DFT results

PBEsol run on GeSe, nanosheet, -1.5% biaxial strain in its plane (remark: without LO-TO splitting) finished: top optical phonon = 234 cm-1
PBEsol run on Sc5InN6 (P4/mmm) finished: shear modulus (Hill average) = 147.0 GPa, Young's modulus (Hill average) = 356.2 GPa, elastic constant C11 = 418.1 GPa, elastic constant C12 = 91.99 GPa, elastic constant C13 = 115.0 GPa, elastic constant C33 = 374.3 GPa
PBE run on GaAl2Sb3 (I-4m2), -1% uniaxial strain along [001] finished: calculated smallest direct gap = 0.700 eV
PBEsol run on Mg₂Zn₃O₅ (No. 44), +2.4% biaxial strain in the (010) plane finished: energy relative to the unstrained cell = 9.294 meV/atom, mean in-plane stress, positive in tension = 5.383 GPa
HSEsol run on ScAl₂N₃ (No. 186), +3.38% shear strain between [1-100] and [11-20] finished: calculated smallest direct gap = 4.485 eV
PET-OMAD-S (machine-learned potential) run on WC-type NbN finished: shear modulus (Hill average) = 187.7 GPa, Young's modulus (Hill average) = 464.8 GPa, elastic constant C11 = 513.1 GPa, elastic constant C12 = 174.2 GPa, elastic constant C13 = 156.0 GPa, elastic constant C33 = 682.2 GPa; vs experiment: NbN (hexagonal): Young's modulus = 480 GPa; NbN (phase not stated): shear modulus = 156 GPa (isotropic average)
PBE run on matlockite PbFCl finished: lattice constant a = 4.143 Å, lattice constant c = 7.370 Å, density = 6.869 g/cm³, mean distance to the nearest neighbour = 2.751 Å, shortest distance from F to its first shell of neighbours = 2.566 Å, longest distance from F to its first shell of neighbours = 2.566 Å; vs experiment: a = 4.09, c = 7.21 Å (matlockite), density = 7.111 g/cm³ (matlockite, X-ray density)
HSE06 run on LaOH (No. 70) finished: calculated band gap = 3.25 eV